DFT results

splitting of Rh(acac)2 adsorbed on Rh(100) into surface-bound Rh(CH₃C(O)CHC(CH₂)O)(acac) and one H adatom, acac: acetylacetonate; r²SCAN+rVV10//rev-vdW-DF2 (remark: the same calculation in rev-vdW-DF2 missed its lab check); transition-state energy relative to the adsorbed reactant 0.32 eV
cubic ordered In₀.₂₅Al₀.₇₅P in P4̄3m, iron replacing aluminum, chemically ordered alloy; HSE06; Fe–P nearest-neighbour bond length for charge 0 2.38 angstrom; displacement of Fe from the lattice site in charge state 0 0.00 angstrom; Fe–P nearest-neighbour bond length for charge -1 2.40 angstrom; displacement of Fe from the lattice site in charge state -1 0.00 angstrom